| compound | case | functional | remark | result |
|---|---|---|---|---|
| pair of neutral Zr and Os atoms in vacuum | lowest electronic state found, head-on collision, by centre-of-mass energy | scalar-relativistic CCSD(T) | not checked against measurements; lacks spin-orbit coupling, which matters here; less sure, as one determinant describes the pair poorly | distance of closest approach (at 10 eV) 1.512 Å; distance of closest approach (at 30 eV) 1.367 Å |
| pair of neutral Ba and Hg atoms in vacuum | lowest electronic state found, head-on collision, by centre-of-mass energy | scalar-relativistic r²SCAN | not checked against measurements | distance of closest approach (at 1000 eV) 0.785 Å; distance of closest approach (at 3000 eV) 0.577 Å |
| an isolated pair of neutral Cl and As atoms | lowest electronic state found, head-on collision, by centre-of-mass energy | scalar-relativistic MP2 | not checked against measurements | distance of closest approach (at 1 eV) 1.670 Å; distance of closest approach (at 3 eV) 1.602 Å; distance of closest approach (at 10 eV) 1.456 Å; distance of closest approach (at 30 eV) 1.260 Å; distance of closest approach (at 100 eV) 0.991 Å; distance of closest approach (at 300 eV) 0.734 Å |
| an isolated pair of neutral Ne and Kr atoms | lowest electronic state found, head-on collision, by centre-of-mass energy | scalar-relativistic PBE0 | the same calculation in r2SCAN missed its lab check on noble gases' repulsion below 80 eV | distance of closest approach (at 1000 eV) 0.4515 Å; distance of closest approach (at 3000 eV) 0.2955 Å |
| an isolated pair of neutral H and F atoms | lowest electronic state found, head-on collision, by centre-of-mass energy | scalar-relativistic ωB97M-V | not checked against measurements | distance of closest approach (at 1 eV) 0.609 Å; distance of closest approach (at 3 eV) 0.582 Å; distance of closest approach (at 10 eV) 0.519 Å; distance of closest approach (at 30 eV) 0.4233 Å; distance of closest approach (at 100 eV) 0.2944 Å; distance of closest approach (at 300 eV) 0.1784 Å |
| an isolated pair of neutral Zr and Pd atoms | lowest electronic state found, head-on collision, by centre-of-mass energy | scalar-relativistic ωB97M-V | not checked against measurements | distance of closest approach (at 1 eV) 1.821 Å; distance of closest approach (at 3 eV) 1.733 Å; distance of closest approach (at 10 eV) 1.573 Å; distance of closest approach (at 30 eV) 1.377 Å; distance of closest approach (at 100 eV) 1.132 Å; distance of closest approach (at 300 eV) 0.911 Å |
| pair of neutral S and Zr atoms in vacuum | lowest electronic state found, head-on collision, by centre-of-mass energy | scalar-relativistic PBE0 | not checked against measurements | distance of closest approach (at 1000 eV) 0.532 Å; distance of closest approach (at 3000 eV) 0.3603 Å |
| pair of neutral K and Mo atoms in vacuum | lowest electronic state found, head-on collision, by centre-of-mass energy | scalar-relativistic CCSD(T) | not checked against measurements | distance of closest approach (at 10 eV) 1.657 Å; distance of closest approach (at 30 eV) 1.363 Å; distance of closest approach (at 100 eV) 1.055 Å; distance of closest approach (at 300 eV) 0.811 Å; distance of closest approach (at 1000 eV) 0.565 Å; distance of closest approach (at 3000 eV) 0.3862 Å |
| pair of neutral Co atoms in vacuum | lowest electronic state found, head-on collision, by centre-of-mass energy | scalar-relativistic CCSD(T) | not checked against measurements | distance of closest approach (at 1000 eV) 0.520 Å; distance of closest approach (at 3000 eV) 0.3695 Å |
| pair of neutral He and Pt atoms in vacuum | lowest electronic state found, head-on collision, by centre-of-mass energy | scalar-relativistic r²SCAN | not checked against measurements; lacks spin-orbit coupling, which matters here | distance of closest approach (at 1 eV) 1.484 Å; distance of closest approach (at 3 eV) 1.282 Å; distance of closest approach (at 10 eV) 1.078 Å; distance of closest approach (at 30 eV) 0.881 Å; distance of closest approach (at 100 eV) 0.660 Å |
| pair of neutral Sc and Se atoms in vacuum | lowest electronic state found, head-on collision, by centre-of-mass energy | scalar-relativistic MP2 | not checked against measurements | distance of closest approach (at 1000 eV) 0.538 Å; distance of closest approach (at 3000 eV) 0.3727 Å |
| pair of neutral Fe and Co atoms in vacuum | lowest electronic state found, head-on collision, by centre-of-mass energy | scalar-relativistic MP2 | not checked against measurements; far from CCSD(T), as second order isn't enough | distance of closest approach (at 3 eV) 1.289 Å; distance of closest approach (at 10 eV) 1.218 Å; distance of closest approach (at 30 eV) 1.091 Å |
| pair of neutral Al and Ir atoms in vacuum | lowest electronic state found, head-on collision, by centre-of-mass energy | scalar-relativistic PBE0 | not checked against measurements | distance of closest approach (at 300 eV) 0.792 Å; distance of closest approach (at 1000 eV) 0.560 Å; distance of closest approach (at 3000 eV) 0.3904 Å |
| pair of neutral Rb and Sn atoms in vacuum | lowest electronic state found, head-on collision, by centre-of-mass energy | scalar-relativistic LDA | not checked against measurements | distance of closest approach (at 1 eV) 2.338 Å; distance of closest approach (at 3 eV) 2.132 Å; distance of closest approach (at 10 eV) 1.825 Å; distance of closest approach (at 30 eV) 1.526 Å; distance of closest approach (at 100 eV) 1.201 Å; distance of closest approach (at 300 eV) 0.933 Å |
| pair of neutral V and Ga atoms in vacuum | lowest electronic state found, head-on collision, by centre-of-mass energy | scalar-relativistic CCSD(T) | not checked against measurements; less sure, as one determinant describes the pair poorly | distance of closest approach (at 10 eV) 1.524 Å |
| pair of neutral Sr and Os atoms in vacuum | lowest electronic state found, head-on collision, by centre-of-mass energy | scalar-relativistic CCSD(T) | not checked against measurements | distance of closest approach (at 300 eV) 0.943 Å; distance of closest approach (at 1000 eV) 0.703 Å |
| pair of neutral H and Zn atoms in vacuum | lowest electronic state found, head-on collision, by centre-of-mass energy | scalar-relativistic LDA | not checked against measurements | distance of closest approach (at 1000 eV) 0.1608 Å; distance of closest approach (at 3000 eV) 0.0813 Å |
| pair of neutral Ge and W atoms in vacuum | lowest electronic state found, head-on collision, by centre-of-mass energy | scalar-relativistic Hartree-Fock | not checked against measurements | distance of closest approach (at 300 eV) 0.893 Å; distance of closest approach (at 1000 eV) 0.664 Å; distance of closest approach (at 3000 eV) 0.4898 Å |
| pair of neutral N and Cu atoms in vacuum | lowest electronic state found, head-on collision, by centre-of-mass energy | scalar-relativistic Hartree-Fock | not checked against measurements | distance of closest approach (at 3000 eV) 0.2288 Å |
| pair of neutral Ca and Au atoms in vacuum | lowest electronic state found, head-on collision, by centre-of-mass energy | scalar-relativistic Hartree-Fock | not checked against measurements | distance of closest approach (at 1000 eV) 0.634 Å; distance of closest approach (at 3000 eV) 0.4476 Å |
| pair of neutral P atoms in vacuum | lowest electronic state found, head-on collision, by centre-of-mass energy | scalar-relativistic r²SCAN | not checked against measurements | distance of closest approach (at 1000 eV) 0.4169 Å; distance of closest approach (at 3000 eV) 0.2512 Å |
| pair of neutral As and I atoms in vacuum | lowest electronic state found, head-on collision, by centre-of-mass energy | scalar-relativistic Hartree-Fock | not checked against measurements | distance of closest approach (at 1000 eV) 0.671 Å; distance of closest approach (at 3000 eV) 0.4724 Å |
| pair of neutral Kr and Pt atoms in vacuum | lowest electronic state found, head-on collision, by centre-of-mass energy | scalar-relativistic Hartree-Fock | not checked against measurements; lacks spin-orbit coupling, which matters here | distance of closest approach (at 1 eV) 2.428 Å; distance of closest approach (at 3 eV) 2.028 Å; distance of closest approach (at 10 eV) 1.722 Å; distance of closest approach (at 30 eV) 1.466 Å; distance of closest approach (at 100 eV) 1.187 Å |
| an isolated pair of neutral Te and Au atoms | lowest electronic state found, head-on collision, by centre-of-mass energy | scalar-relativistic PBE0 | not checked against measurements | distance of closest approach (at 1000 eV) 0.770 Å; distance of closest approach (at 3000 eV) 0.567 Å |